Computed values

According to DFT (PBEsol), the (10-10) surface of Cd6Se5Te (P31m) (19.6 Å film) has a VBM depth below vacuum of 5.6 eV.

According to BEEF-vdW, CdZn4SeTe4(100) surface (Imm2) (6.4 Å film) has a VBM depth below vacuum of 5.6 eV.

According to r2SCAN meta-GGA, In2Al2PSb3(010) surface (Cm) (6.6 Å film) has a VBM depth below vacuum of 5.2 eV.

At the HSEsol level, a neutral H monovacancy in a sheet of LiH2N (48-atom cell) shows a VBM depth below vacuum of 5.2 eV.